First-principles data

When vacancy-compensated Ca-doped Pca2₁ ZrO2, Ca on 3.12% of cation sites and vacancies on 1.56% of O sites ((001) thin film under +2% biaxial strain, one quasirandom Zr31CaO63 supercell) is calculated with r2SCAN+rVV10, the mean net Bader charge of Ca is 1.59 e, the mean net Bader charge of Zr is 2.69 e and the mean net Bader charge of O is -1.35 e.
When adsorbed CH3CH(CH3)NCCH2 on Si-terminated CoSi2(111) is calculated with rev-vdW-DF2 (remark: this method missed its lab check on binding energies), the free energy of adsorption with harmonic vibrational contributions at 200 °C and 10 Pa is -0.92 eV, the free energy of adsorption with harmonic vibrational contributions at 300 °C and 10 Pa is -0.62 eV and the free energy of adsorption with harmonic vibrational contributions at 400 °C and 10 Pa is -0.31 eV.
When interstitial H in amorphous In-Ga-Zn oxide (In:Ga:Zn = 4:1:1) (charge +1, as a hydroxyl whose O is bonded to In at 2.15 Å, In at 2.25 Å, with the next O 2.16 Å from H) is calculated with DFT (r2SCAN) (remark: a learned potential made the glass; this method's wavenumbers just missed their lab check), the ω(O-H), harmonic stretch is 3562 cm^-1, the R_O-H is 0.975 Å and the Q_B(H) is 0.58 e.
We ran DFT (r2SCAN) on N at the coincidence interface between Ru(0001) and β-Si3N4(0001) (Γ = 1/1.58 atoms/nm², 25:3 interface supercell, twisted by 30°, Si3N4 lattice strained 2.6% and 2.6%) (remark: not checked against measurements; an idealized interface, with no sites tried inside the Si3N4; may not be fully relaxed; includes a transfer of charge that parted faces wouldn't have) and found that its surface segregation energy of an interstitial solute from bulk Ru onto the Si3N4 fracture surface (< 0 when bound) is -0.22 eV.
When dissociation of adsorbed SiBr2Cl into SiBr2* and Cl* on Si-terminated Mo5Si3(110) is calculated with rev-vdW-DF2 (remark: not checked against measurements), the reaction energy E_rxn, non-interacting separate adsorbates is -0.87 eV.
When TaSi2(10-11) (C40 phase) with a clean, flat Si-terminated surface (terminated with the top layer 0.67 Å above the next ((Si)) layer, (1×1) surface cell) is calculated with DFT (r2SCAN), the relative change of the spacing between the first and second atomic layers on relaxation is 0.3 %.
We ran ωB97M-V//r2SCAN+rVV10 on bare m-ZrO2(-111) with adsorbed H2O (coverage 0.75 per nm², reacted: split into OH (on Zr) and H (on O), 1 O-H bond opened) (remark: other products may be lower) and found that its energy change on reactive adsorption of the gas-phase molecule (negative if exothermic) is -1.55 eV.
We ran transition-state theory on rev-vdW-DF2//r2SCAN+rVV10 on Mo(C6H6)2 adsorbed on β-Si3N4(0001) with surface group densities of 6.0 nm⁻² (OH) and 6.0 nm⁻² (NH) (supercell area of 1.50 nm²) (remark: not checked against measurements; a structure isn't fully relaxed; the slab has a lower form) and found that its Arrhenius activation energy of molecular desorption at 250 °C is 0.46 eV, its log10 of the molecular desorption rate constant in s⁻¹ at 150 °C is 11.1, its log10 of the molecular desorption rate constant in s⁻¹ at 250 °C is 12.1 and its log10 of the molecular desorption rate constant in s⁻¹ at 350 °C is 12.8.
As measured, SiC (4H, P63mc) has a defect level above the valence band of 190 meV (for Al, acceptor, shallower of two levels, thermal admittance spectroscopy). When the point defect Al_C in 4H-SiC (P63mc) (charge-state-specific ground-state geometry) is calculated with hybrid DFT (HSE06) (remark: the same atoms are lower as another defect; its two charges lie on unlike sites or axes; not checked against measurements), the acceptor level (0/1-) above E_v is 1.88 eV, the pressure coefficient of the (0/-1) charge transition level with respect to the valence band edge is 9 meV/GPa and the pressure coefficient of the (0/-1) transition level relative to the conduction band, as depth below the CBM is -7 meV/GPa.
We ran hybrid DFT (HSE06) on an O vacancy holding one H in amorphous In-Zn oxide (In:Zn = 1:3) (mean over 4 sites with 2 In + 2 Zn around the site) (remark: a learned potential made the glass; not checked against measurements) and found that its reaction energy per H atom for vacancy filling by H2 gas (negative if favourable), vacancy charge 0 empty and +1 filled, E_F at the conduction band minimum is -0.47 eV and its reaction energy per H atom for vacancy filling by H2 gas (negative if favourable), vacancy charge +2 empty and +1 filled, E_F at the conduction band minimum is -0.24 eV.
We ran scalar-relativistic r2SCAN on a two-atom system of uncharged Sr and Bi in free space (head-on approach along the lowest potential curve found, at the stated c.m. energy) (remark: not checked against measurements) and found that its apsis of the collision at 300 eV is 0.997 Å, its apsis of the collision at 1000 eV is 0.738 Å and its apsis of the collision at 3000 eV is 0.534 Å.
When a free-standing (101) film of 8 cation layers cut from polar orthorhombic (Pca21) HfO2 (polar axis c, 1×2 cell, with 3 × (F⁻ added on the positive face and O replaced by F on the negative face) per 73 Å² cell) is calculated with one-shot HSE06 on r2SCAN+rVV10 orbitals and geometries (remark: not checked against measurements; the k-mesh can miss a band edge), the IP of the P+ surface is 8.63 eV, the ionization potential of the negatively polarized surface is 7.39 eV, the EA of the positively polarized surface is 3.77 eV, the EA (negative polar face) is 2.53 eV and the computed VBM–CBM gap (counting any surface states) is 4.85 eV.
We ran HSE06 ΔSCF on r2SCAN+rVV10 geometries on an F atom (bonded to H, and to Al of the surface; donating an H bond to F) of intact adsorbed HF on a-Al2O3 with F coverage of 7.2 nm⁻² (surface coverage 0.90 nm⁻²) (remark: not checked against measurements; one small patch, and a learned potential made the glass; the surface is metastable, as it has a lower form; at best metastable, as a reacted form is lower; a bond of the surface opens) and found that its chemical shift ΔE_b of the fluorine 1s binding energy relative to fluorine bonded to hydrogen in HF vapour is -0.13 eV.
When a C atom (bonded to 3 H and C; 2.8 Å above the adsorbate-free surface's top heavy atom) of intact adsorbed SiMe3(NEt2) on surface of dried amorphous SiO2, with exposed Si atoms under strain and 1.4 free OH per square nanometre (surface coverage 0.69 nm⁻²) is calculated with PBEsol ΔSCF on r2SCAN+rVV10 geometries (remark: not checked against measurements; one small patch, and a learned potential made the glass; the surface is metastable, as it has a lower form), the core-level C 1s binding-energy shift (relative to C bonded to 3 H and C in gaseous SiMe3(NEt2)) is 1.09 eV.
When a Zn atom (bonded to 5 O; 3.04 Å from the defect) at interstitial H (charge -1; as a hydroxyl; nearest metals Zn at 2.3 Å, Zn at 2.5 Å, In at 2.6 Å, In at 2.6 Å and Ga at 3.0 Å) in a-InGaZnO4 (cooling rate 3 K/ps) is calculated with DFT (r2SCAN) (remark: such values missed their lab check; a learned potential made the glass; it may ionize in a larger cell; metals trap two of the electrons, and in HSE06 such forms are almost never as stable as charge +1), the C_Q(⁶⁷Zn) is -15.5 MHz and the quadrupolar asymmetry is 0.67.
We ran hybrid DFT (HSE06) on the point defect Ta_i in zinc-blende InP (F-43m) (μ_i = μ_i(pure element) for every species) (remark: a lower state may be missing; a hybrid suits this metal reservoir poorly; not checked against measurements) and found that its formation energy with the Fermi level at midgap is 3.67 eV, its thermodynamically stable charge state at E_F = E_VBM + E_g/2 is 2 e, its formation energy at the VBM for charge state +4 is 1.00 eV, its formation energy at the VBM for charge state +3 is 1.62 eV, its formation energy at the VBM for charge state +2 is 2.25 eV and its formation energy at the VBM for charge state +1 is 3.56 eV.